First-principles data

compound  system  theory  remark  result
formation of [Ce(C₂O₄)(H₂O)₇]⁺ and H₂O from [Ce(H₂O)₈]³⁺ and C₂O₄²⁻ in aqueous solution  ligand, in any protonation state: oxalate  r²SCAN-D4/SMD//B3LYP-D4 with no outer waters  the same calculation in ωB97M-V/SMD missed its lab check; the method's mean absolute error on like measurements is 10.1 log units; Ce's f orbital was held fixed, which can move it by several kJ/mol  log₁₀ K_bind (25 °C) 15.1
bare Si(111), with adatoms and rest atoms (2×2)  surface Si atom (bonded to 4 Si, and to O of the adsorbate; level with the adsorbate-free surface's top heavy atom) beside intact adsorbed MeOH, coverage 0.65 per nm²  r²SCAN on r²SCAN+rVV10 geometries  the real surface's full reconstruction is left out  initial-state Bader charge of Si (no core hole) 0.25 e; Bader charge of Si with the core hole (hole charge included) -0.48 e
interstitial La atom in amorphous hydrogenated silicon carbonitride, a-SiCN:H, containing 21 at.% H  charge: +1, configurational average over supercells  HSE06 on r²SCAN geometries  not checked against measurements; the glass is a bond-switching model; the guest binds to a flaw of the glass in some cells; a lower path may be missing; the glass settles at the lowest site, which raises the barrier  ΔE‡ for 10 Å migration from the lowest-energy site 4.33 eV
Si on Hf's site near the interface of Hf0.5Zr0.5O2/SiO2 on Si(001)  0.9 Å into the amorphous Hf0.5Zr0.5O2 from interface 2, the first interface of SiO2 with Hf0.5Zr0.5O2, at a site bonded to 6 O, Fermi level at the VBM of Si, against Si and hcp Hf  hybrid DFT (HSE06)  one site in one model; a hybrid's energy for a metal is a doubtful reference; not checked against measurements  formation energy (q = -1) 4.26 eV